Simulation summary

compound & theory & log (base 10) of the selectivity factor for oxide \\
\hline
N,N-dimethylsilylamine (T = 200 °C) & B3LYP-D3(BJ) saddle energies with OrbMol vibrations in transition-state theory & 7.09 \\
SiMe(iPr)2(NMe2), 250 °C & B3LYP-D3(BJ) energies with OrbMol vibrations in transition-state theory & 9.91 \\
B(CH3)(OCH2CF3)[N(CH3)2] (T = 250 °C) & B3LYP-D3(BJ) saddle energies with OrbMol vibrations in transition-state theory & 4.04 \\
BMe(SC(C)(C)C)(SC(C)C), 150 °C & B3LYP-D3(BJ) saddle energies with OrbMol vibrations in transition-state theory & 0.12 \\
boron compound B(SCC(F)(F)F)3 at 450°C & B3LYP-D3(BJ) energies with OrbMol vibrations in transition-state theory & -0.49 \\